Computed values

Zr6ZnSn2 (P-62m) by DFT-r2SCAN -> C11 194 GPa, C12 72.9 GPa, C13 81.8 GPa, C33 142 GPa, C44 73.1 GPa